First-principles data

[DFT (PBEsol)] L12 trinickel silicide, Mn_Si defect, 1 of 8 replaced: DOS within ~0.4 eV of EF = 0.775 states/eV per atom, spin polarisation near the Fermi level = 4.11 %, total spin moment per cell = 5.344 μB, largest local magnetic moment (spin contribution) = 3.119 μB
[BEEF-vdW] trigonal CdPb6ZnZr10 in P-31m: heat of formation = -0.23 eV per atom
[DFT (PBEsol)] hexagonal MoNi3 in P6_3/mmc, W_Mo defect, 1 of 6 replaced: ΔE_sub = -0.04 eV
[SevenNet-l3i5 (machine-learned potential)] monoclinic FLuO3Se in P2_1/m: heat of formation = -2.45 eV per atom
[PBEsol+SOC] orthorhombic BCoNi(010) surface in Fdd2, thickness t = 4.6 Å: surface energy σ = 2.63 J/m^2
[HSE06 hybrid DFT] hexagonal CrIr5(10-10) surface in P-62m, thickness t = 4.1 Å (remark: doubtful: it includes the strain energy of another functional's geometry): surface energy σ = 2.81 J/m^2
[HSE06+D3(BJ)] triclinic AgO5Se2 in P-1 (remark: doubtful: the cells may be in different spin or electronic states, so their differences needn't come from the stated change): calculated largest gap near EF = 2.219 eV, calculated gap between the highest occupied and lowest unoccupied levels = 0.000 eV
[r2SCAN+SOC] trigonal C6MoSi4W in P3m1, Al_Si defect (site 1 of 4), 1 of 16 replaced (remark: doubtful: it includes the strain energy of another functional's geometry): ΔE_sub = 0.34 eV
[DFT-LDA] tetragonal Cs2I4Te in I4/mmm, neutral V_Te defect, 28-site supercell: largest local magnetic moment (spin contribution) = 0.000 μB
[r2SCAN+SOC] Y2AuZn in P4/mmm: DOS within ~0.4 eV of EF = 0.600 states/eV per atom
[TM] hexagonal La6RhZn2 in P-62m, neutral Zn_i defect, 27-site supercell: DOS within ~0.4 eV of EF = 1.162 states/eV per atom
[r2SCAN meta-GGA] Mg5Zn in R32: lattice parameter a = 5.347 angstrom, c-axis lattice parameter = 15.11 angstrom
[DFT-LDA] B1 cadmium(II) oxide: DOS within ~0.2 eV of EF = 0.254 states/eV per atom, mean Fermi velocity ⟨vF⟩ = 2.278 10⁵ m/s
[HSE06 hybrid DFT] triclinic NiRh2Se6 in P-1: calculated energy gap = 0.00 eV
[HSE06 hybrid DFT] tetragonal Ir4Sn4Sr3 in I-42m, neutral H_i defect, 33-site supercell: DOS within ~0.4 eV of EF = 0.378 states/eV per atom
[TASK] monoclinic SiO2 (silicon dioxide) in C2/c, Br_O defect (site 1 of 3), Br doping level: 8.33% (remark: doubtful): calculated largest gap near EF = 3.414 eV; vs expt.: undoped SiO2 (amorphous, fused silica): band gap = 9.0 eV (298 K)